Computed values

Ni<sub>3</sub>ZnS<sub>4</sub> (space group P-43m) / WC / Poisson's ratio (Hill average): 0.306 / longitudinal speed of sound in a polycrystal: 4.263 km/s / transverse speed of sound in a polycrystal: 2.254 km/s / elastic Debye temperature: 299.2 K
Sb<sub>2</sub>STe<sub>2</sub> (space group P2/m) / rev-vdW-DF2 / calculated band gap: 0.0 eV
Fe<sub>5</sub>Si (space group P-3m1) / r2SCAN+rVV10 / density of states within about 0.2 eV of the Fermi level: 0.645 states/eV per atom / spin polarisation near the Fermi level: -44.64 % / largest spin moment on one atom: 2.651 μB
C8H8BrNO2 (space group P21), at 2 GPa / HSE06+D3(BJ) / calculated smallest direct gap: 3.545 eV
CoPtZrSi2 (space group No. 22) / OFR2 (remark: doubtful: it includes the strain energy of another functional's geometry) / formation energy: -0.8 eV/atom
Zn<sub>4</sub>NiPt<sub>5</sub> (space group P4/mmm) / TASK / density of states within about 0.2 eV of the Fermi level: 0.458 states/eV per atom / spin polarisation near the Fermi level: -47.60 % / largest spin moment on one atom: 0.980 μB
Pd5Cu (space group P4/mmm) / r2SCAN / elastic constant C33: 204.1 GPa / elastic constant C44: 77.42 GPa / Poisson's ratio (Hill average): 0.385 / longitudinal speed of sound in a polycrystal: 4.620 km/s / transverse speed of sound in a polycrystal: 1.996 km/s / elastic Debye temperature: 275.8 K
Al<sub>2</sub>ZnCu<sub>3</sub> (space group Imma), -3.6% biaxial strain in (001), no Poisson relaxation / r2SCAN / density of states within about 0.4 eV of the Fermi level: 0.155 states/eV per atom / mean in-plane stress, positive in tension: -14.81 GPa